Σ17 STGB with boundary plane (223) and tilt axis [1-10] in cubic-diamond Ge by HSE06 (remark: from thin grains and few k-points, so it can be tenths of an eV off; a lower structure may exist; may depend on the cell's size) → calculated E<sub>gap</sub> 0.79 eV, highest occupied level relative to the bulk valence band maximum -0.22 eV, lowest empty level referenced to the bulk CBM -0.14 eV
Si, complex formed by the C interstitial and a substitutional Ga dopant (C<sub>i</sub>–Ga<sub>Si</sub>), net spin moment: 0 μB for charge +1, 1 μB for charge 0, metastable defect configuration for charge 0 by HISS (remark: it has rearranged away from the named sites; such values missed their lab check) → E<sub>rel</sub> (q = +1, from the q = 0 geometry) 0.50 eV
the transition state of the gas-phase addition MoO2Cl2 + HI → MoO(OH)Cl2I, singlet path by ωB97X-D3(BJ) → imaginary frequency ν‡ (absolute value) 1056 cm⁻¹, sum of Hirshfeld atomic charges Σq over the fragment from reactant 1 0.16 e
In-Ga-Zn oxide (amorphous, 2:1:2 metal atomic ratio), O atom (neighbours Ga at 1.83 Å (which has 4 O), Ga at 1.83 Å (4 O), In at 2.14 Å (6 O)), quenched, defect-free, sample ID 3, 1 eV broadening applied, energy calibrant: measured ZnO peak by LAK with a full core hole on r2SCAN geometries (remark: not checked against measurements; a learned potential made the glass) → O K-edge absorption intensity at the top of peak 1 of 2 (as a cross section) 0.84 Mb, σ<sub>peak</sub> (O K-edge, 2nd of 2 peaks) 1.33 Mb
dried amorphous SiO<sub>2</sub> with 1.4 × 10¹⁴ free OH/cm² and strained, exposed surface Si, HfCl4 adsorbed on a full inhibitor layer of butanethiol (bound by BuSH → C4H9S* + H*; 0.7 per nm²), 1.45 nm² supercell by rev-vdW-DF2//r2SCAN+rVV10 (remark: not checked against measurements; one patch of a glass that a learned potential made; the slab has a lower form) → molecular adsorption energy (negative if bound) -0.80 eV
intermediate complex in the ligand exchange RhCl(CO)<sub>2</sub> + Al(CH<sub>3</sub>)<sub>3</sub> → Rh(CH<sub>3</sub>)(CO)<sub>2</sub> + Al(CH<sub>3</sub>)<sub>2</sub>Cl in the gas phase, singlet, both breaking and forming bonds present by PW6B95-D3(BJ)//ωB97X-D3(BJ) (remark: not checked against measurements) → enthalpy relative to the separated reactants at 298 K -169.7 kJ mol⁻¹
clean NiAl(110) slab, C atom (bonded to H, 2 C and Co; one of 5 alike) of intact adsorbed CoCp(CO)2, surface concentration Γ = 1.08 nm⁻² by RPBE ΔSCF on r2SCAN+rVV10 geometries (remark: its lab check passed, but had no case like this) → C 1s XPS peak position on a Fermi-referenced binding-energy scale calibrated with one measured line 284.37 eV
gas-phase abstraction WH2Cp2 + H → WHCp2 + H2 by ωB97X-D3(BJ) → ΔS<sub>rxn</sub> at 298 K and 1 bar 26.4 J/(mol K), ΣZPE(products) − ΣZPE(reactants) 0.4 kJ mol⁻¹